compound; symmetry; system; method; remark; result
HSbS2; C2/m; -; SCAN+rVV10; -; cell volume per atom 21 Å3/atom
V6InSn; Pm-3; -; r²SCAN; -; cell volume per atom 15 Å3/atom
NaAuCl4; C2/c; -; HSE06; -; computed direct gap Eg,dir 2.947 eV
CaS2C2O6H6; R-3; -; rev-vdW-DF2; -; electron effective mass 0.83 m_e
Sc2Ge2Se7; C2/m; -; PBEsol; -; electronic density of states near the Fermi level (within about 0.4 eV) 0.223 states/eV per atom
Pt3Ge; I4/mcm; external pressure of 6 GPa; r²SCAN; doubtful: the average over energy may be far from the value at the Fermi level itself, and can even change the other way; electronic density of states near the Fermi level (within about 0.2 eV) 0.229 states/eV per atom
PdCu2F5; C2/m; -; HSE06; -; computed energy band gap 0.0 eV
HfSnSe4; P-3m1; +1% biaxial strain in the (0001) plane; PBE0; -; computed direct gap Eg,dir 2.497 eV
ordered Hf0.75Zr0.25O2; I-42m; (001) in-plane biaxial strain of +1%; PBEsol; -; static εr 137
ScTiNi; Pnma; -; OFR2; -; cell volume per atom 16 Å3/atom
C12H12S4; P21/c; external pressure of 4 GPa; rVV10; -; lowest zone-centre optic mode frequency (negative when imaginary) 28.75 1/cm
BaLa2O4; Fd-3m; -; DD-RSH-CAM; -; computed direct gap Eg,dir 6.035 eV
Cr3Ni; Pm-3n; -; TM; -; electronic density of states near the Fermi level (within about 0.2 eV) 1.441 states/eV per atom
AlTa2W5; Pm; -; r²SCAN; -; "mass density 16.69 g/cc; mean nearest-neighbour distance 2.734 Å; lattice parameter a 5.511 Å; b-axis length 4.499 Å; c lattice constant 5.532 Å; β angle of the conventional unit cell 108.4 deg"
C7H6N4Se; P-1; -; LDA; -; hole eff. mass (directional harmonic avg.) 2.687 m_e
AuRhS2; P2/c; on the lattice of AuCoS2; HSE06; -; computed direct gap Eg,dir 0.464 eV
PuB2C; R-3m; (10-10) in-plane biaxial strain of +4.5%; PET-OMat-S (machine-learned potential); -; cell volume per atom 12 Å3/atom
Cd3GeO; Pm-3m; -; r²SCAN; -; cell volume per atom 19 Å3/atom
ordered YSc0.5Ga0.5N2; Pmm2; -; PET-OMat-S (machine-learned potential); without LO-TO splitting; highest Γ-point phonon frequency 596 1/cm
Co3CuIn2; P3m1; -; BEEF-vdW; -; "electronic density of states near the Fermi level (within about 0.2 eV) 1.027 states/eV per atom; spin polarization near EF -65.28 %; maximum site-projected spin moment 1.624 Bohr magnetons"
Mg3Pt2Cd2; R-3m; -; HSE06; without LO-TO splitting; highest Γ-point phonon frequency 308 1/cm
Sr4Hf3O10; I4/mmm; external pressure of 15 GPa; r²SCAN; -; "lattice parameter a 3.995 Å; c lattice constant 28.28 Å; mass density 7.699 g/cc; mean nearest-neighbour distance 2.135 Å; d_min(Hf–first shell) 1.997 Å; longest Hf bond length in the first coordination shell 2.027 Å"
Fr2PdF5; P4/mmm; (001) in-plane biaxial strain of +1%; r²SCAN; -; strain along the (001) plane normal -0.343 %
Ti5Mo3C2N2; C2; strained +4.5% in shear between [100] and [010]; PBEsol; -; "electronic density of states near the Fermi level (within about 0.4 eV) 0.637 states/eV per atom; strain energy Es 7.673 meV per atom; shear stress 4.499 GPa"